Task: estimate the r2SCAN result for CuMg2V2O8 in P21/c.
Answer: hole effective mass at 12° from the c* axis 12 m0, effective hole mass along a direction 12° from the a axis 37 m0 and hole effective mass along b 41 m0

Task: estimate the r2SCAN result for FeNi2Y2 in No. 71.
Answer: bulk modulus B 90 GPa